1. TiCrCo10 in P1, no. 1: PBEsol (remark: doubtful) mean nearest-neighbour (NN) distance of titanium for a coordination number of 12 2.494 Å